SrScCuSeTe2(110) slab (space group Cmcm), 4.0 Å thick layer / hybrid DFT (HSE06) / VBM depth below vacuum: 5.27 eV